Calculations on Sb10Se3 (R-3m) with r2SCAN+rVV10 yield a percentage change in lattice constant a for a volume change of 1% of 0.09 and a percentage change in lattice constant c for a volume change of 1% of 0.82.

Calculations on hexagonal C₆FLi₃N₆O₆Sr₂ (P6₃/m, No. 176) with r2SCAN yield an rms thermal displacement of O atoms parallel to c at 298 K of 0.122 angstrom, a r.m.s. amplitude of thermal vibration of O transverse to the c-axis at T = 298 K of 0.093 angstrom, an rms thermal displacement of N atoms parallel to c at 298 K of 0.114 angstrom, a r.m.s. amplitude of thermal vibration of N transverse to the c-axis at T = 298 K of 0.081 angstrom, an rms thermal displacement of F atoms parallel to c at 298 K of 0.105 angstrom and a r.m.s. amplitude of thermal vibration of F transverse to the c-axis at T = 298 K of 0.094 angstrom.

Calculations on orthorhombic CoF₃Na (Cmcm, No. 63) with r2SCAN+U yield a maximum phonon wavenumber of 521 cm^-1, a highest Γ-point LO phonon wavenumber of 521 cm^-1, a ⟨ωph⟩ of 248 cm^-1, a ΘD from the first moment of the phonon DOS of 476 K, a maximum phonon gap of 0 cm^-1 and a zero-point energy of 46.2 meV/atom.

Calculations on positive charge carriers (holes) in tetragonal B₂O₄Pd (I4̄2d, No. 122) with HSE06+SOC yield an absolute Seebeck coefficient S(T = 600 K) at doping level N = 1e+18 cm⁻³ of 744 μV K⁻¹, an absolute Seebeck coefficient S(T = 600 K) at doping level N = 1e+19 cm⁻³ of 545 μV K⁻¹, an absolute Seebeck coefficient S(T = 600 K) at doping level N = 1e+20 cm⁻³ of 347 μV K⁻¹ and an absolute Seebeck coefficient S(T = 600 K) at doping level N = 1e+21 cm⁻³ of 149 μV K⁻¹.

Calculations on Cd4TeSe3 (P-43m) with r2SCAN+rVV10 yield an αV/3 at 100 K of 0.9 10⁻⁶/K, an αV/3 at 200 K of 3.1 10⁻⁶/K, an αV/3 at 300 K of 3.7 10⁻⁶/K, an αV/3 at 400 K of 3.9 10⁻⁶/K, an αV/3 at 500 K of 4.0 10⁻⁶/K and an αV/3 at 700 K of 4.0 10⁻⁶/K.

With r2SCAN, we obtain for Mg2GeSiN4 (Pmn21) (at 600 K) a median mean free path of heat-carrying phonons of 92 nm, a median phonon group velocity (heat-carrying modes) of 4.8 km/s and a median τ of heat-carrying phonons of 17 ps.

Calculations on orthorhombic Gd₂S₅Sn (Pbam, No. 55) with r2SCAN yield a phonon free energy Fph(50 K) of 35 meV/atom, a phonon free energy Fph(100 K) of 32 meV/atom, a phonon free energy Fph(200 K) of 14 meV/atom, a phonon free energy Fph(298 K) of -13 meV/atom, a phonon free energy Fph(600 K) of -139 meV/atom and a phonon free energy Fph(1000 K) of -366 meV/atom.

Measurements on GaP (F-43m) find a zone-centre LO phonon of 402 cm⁻¹ (zincblende, 298 K). With r2SCAN, we obtain for GaP a centre of the most intense infrared absorption band of 360 cm^-1, a band strength A of the most intense IR absorption of 629 km/mol, a total integrated IR intensity of 629 km/mol and a highest longitudinal-optic (LO) polar mode frequency of 397 cm^-1.

Calculations on tetragonal O₂Ta (I4₁/a, No. 88) with r2SCAN yield a centre of the most intense infrared absorption band of 587 cm^-1, a band strength A of the most intense IR absorption of 1362 km/mol, a total integrated IR intensity of 3743 km/mol and a highest longitudinal-optic (LO) polar mode frequency of 774 cm^-1.

With r2SCAN and HSE06, we obtain for triclinic GdO₄Ru (P1̄, No. 2) a centre of the most intense infrared absorption band of 414 cm^-1, a band strength A of the most intense IR absorption of 1229 km/mol, a total integrated IR intensity of 10821 km/mol and a highest longitudinal-optic (LO) polar mode frequency of 777 cm^-1.

With r2SCAN+rVV10, we obtain for monoclinic Ga₂S₃ (Cm, No. 8) (at 300 K) a lattice contribution to the thermal conductivity along a within one grain of size 100 nm of 1.8 W/m·K, an intragranular κ_lat along the b axis (grain size 100 nm) of 11 W/m·K and an intragranular κ_lat along the c axis (grain size 100 nm) of 2.1 W/m·K.

Calculations on monoclinic SSe₃Sn₂ (Pm, No. 6) with r2SCAN+rVV10 and r2SCAN (remark: signs depend on the cell's orientation) yield an e11 of -0.03 C/m², an e12 of 0.00 C/m², an e13 of 0.00 C/m², an e15 of 0.00 C/m², an e24 of -0.08 C/m² and an e26 of -0.02 C/m².